Task: estimate the HSE06 at r2SCAN's lattice result for Al on In's site next to interstitial H in bixbyite In2O3 (Ia-3) (charge +1, C1 symmetry, local vibrational mode: the 3rd highest of 4, a bend or wag of H across its bond to O).
Answer: harmonic wavenumber 849 cm-1

Task: estimate the DFT-PBEsol result for antipolar orthorhombic (Pbca) HfO2 with Zr on 75% of the cation sites, with the dopants filling adjacent cation planes in turn, normal to the polar phase's c axis (stress-free, Zr24Hf8O64 cell) (remark: not checked against measurements).
Answer: energy relative to the polar Pca21 phase -12.5 meV per formula unit